Computed values

formula  system  theory  remark  result
the reaction CH2CC(O)O* + O* → CHCC(O)O* + OH* on Ir(100)  -  rev-vdW-DF2  -  C-H distance in the transition state (breaking bond) 1.49 Å; H-O distance in the transition state (forming bond) 1.12 Å; magnitude of the transition state's imaginary frequency (rigid slab) 870 cm-1; net Bader charge on the adsorbate in the transition state -1.43 e; zero-point correction to the forward barrier -0.14 eV
dissociation of adsorbed CH3OH into adsorbed CH2OH and H on CO-precovered Rh(211) (9.4 CO per nm²)  in-plane cell area 1.07 nm²  rev-vdW-DF2  the barrier may be far too high, as the path may not begin at the reactant's lowest pose  C-H distance in the transition state (breaking bond) 1.63 Å; magnitude of the transition state's imaginary frequency (rigid slab) 821 cm-1; net Bader charge on the adsorbate in the transition state 0.24 e; zero-point correction to the forward barrier -0.18 eV